Calculated properties

Crystal, Case, Functional, Rh-P distance (center to ligand) [Å], P-Rh-P angle [degrees]
gaseous Rh(PF3)2⁺, "singlet, cation of: bis(trifluorophosphine)rhodium", ωB97X-D3(BJ), 2.121, 88